Computed values

Compound; Symmetry; System; Functional; Result
Pt5NiGeSi2; Amm2, orthorhombic; -; PBEsol+DMFT; "max. long-lived d moment (PM state) 0.091 Bohr magnetons; maximum instantaneous local moment of a d shell 0.974 Bohr magnetons; ratio of the quasiparticle effective mass to the band mass 1.202"
ScCoNiGe2; I-4m2, tetragonal; neutral scandium-on-germanium antisite (ScGe), 25-atom supercell; PBEsol+DMFT; "max. long-lived d moment (PM state) 0.415 Bohr magnetons; maximum instantaneous local moment of a d shell 1.426 Bohr magnetons"
FeMnPtPd2Ni3; Pm, monoclinic; -; PBEsol+DMFT; "max. long-lived d moment (PM state) 3.765 Bohr magnetons; maximum instantaneous local moment of a d shell 3.881 Bohr magnetons"
LaMnIn5; P4/mmm, tetragonal; mercury replacing indium (HgIn) (12-fold site), substitution level 1/20; PBEsol+DMFT; "max. long-lived d moment (PM state) 2.976 Bohr magnetons; maximum instantaneous local moment of a d shell 3.241 Bohr magnetons"
Rb2PdH4(100) slab; P4_2/mnm, tetragonal; t_film = 14.5 Å; PBEsol+DMFT; "max. long-lived d moment (PM state) 0.021 Bohr magnetons; maximum instantaneous local moment of a d shell 0.661 Bohr magnetons"
K3NaFeCl6; R-3c; -; PBEsol+DMFT; "max. long-lived d moment (PM state) 3.875 Bohr magnetons; maximum instantaneous local moment of a d shell 3.892 Bohr magnetons"
Hf2ZrS3Se3; R3, rhombohedral; vanadium replacing zirconium, substitution level 1/4; PBEsol+DMFT; "max. long-lived d moment (PM state) 1.285 Bohr magnetons; maximum instantaneous local moment of a d shell 1.966 Bohr magnetons"
Co5Cu2; R-3m; -; PBEsol+DMFT; "max. long-lived d moment (PM state) 0.838 Bohr magnetons; maximum instantaneous local moment of a d shell 1.633 Bohr magnetons; ratio of the quasiparticle effective mass to the band mass 2.286"